| formula | space group | case | theory | remark | result |
|---|---|---|---|---|---|
| Zn3Mo | Pm-3m | - | r2SCAN | - | density of states within about 0.2 eV of the Fermi level 0.217 states/eV per atom; mean Fermi velocity 5.174 10⁵ m/s |
| (0 1 0)-oriented RhSc3 surface | Pnma | 12.6 Å thick film | HSE06 | - | density of states within about 0.2 eV of the Fermi level 0.797 states/eV per atom |
| Cu2MgBa | P6_3/mmc | - | HSE12 | - | density of states within about 0.2 eV of the Fermi level 0.475 states/eV per atom |
| (10-10)-oriented GaAg2Ca surface | R-3m | 6.5 Å thick film | HISS | - | density of states within about 0.2 eV of the Fermi level 0.400 states/eV per atom |
| WCoGe | P-62m | (10-10) surface, 10.4 Å film | HSE06 | doubtful: the cells may differ in a second way, such as a distortion that only some of them made, so their differences needn't come from the stated change | density of states within about 0.2 eV of the Fermi level 0.342 states/eV per atom; spin polarisation near the Fermi level -11.88 %; largest spin moment on one atom 1.830 μB |
| (1 1 0)-oriented Mn2WSi surface | Fm-3m | 10.1 Å thick film | WC | - | density of states within about 0.2 eV of the Fermi level 0.745 states/eV per atom; spin polarisation near the Fermi level -24.34 %; largest spin moment on one atom 1.569 μB |
| (1 1 0)-oriented MoV2 surface | I4/mmm | 12.8 Å thick film | HSE06 | - | density of states within about 0.2 eV of the Fermi level 0.869 states/eV per atom |
| ZrCu2Zn | Fm-3m | (110) surface, 8.7 Å film | HSE06 | - | density of states within about 0.2 eV of the Fermi level 0.245 states/eV per atom |
| CoFe3Ta2 | - | (10-10)-oriented slab, thickness t ≈ 12 Å (ordered-cell indices), Mo substitution at the outermost Fe sites | HSE06 | - | density of states within about 0.2 eV of the Fermi level 0.492 states/eV per atom; spin polarisation near the Fermi level 18.33 %; largest spin moment on one atom 3.097 μB |
| InPdMg3 | C2/m | - | PBEsol | - | density of states within about 0.2 eV of the Fermi level 0.289 states/eV per atom |
| Ga3Bi | P63/mmc | (0001) surface, 11.5 Å film | LDA | doubtful | density of states within about 0.2 eV of the Fermi level 0.479 states/eV per atom |
| (1 1 0)-oriented Te surface | Pm-3m | 8.9 Å thick film | LDA | - | density of states within about 0.2 eV of the Fermi level 0.712 states/eV per atom |